First-principles data

We ran r2SCAN+D3 on α-TiPd and found that its ΔHf is -0.56 eV per atom.